LDA gives perovskite YTiO3 a spin moment of Ti of 0.34 μB. When it is measured, the ordered moment is 0.77 μB (powder, for Ti, low temperature, neutron diffraction). HSEsol gives Au2 Ti1 (I4/mmm) a spin moment of Ti of 0.71 μB.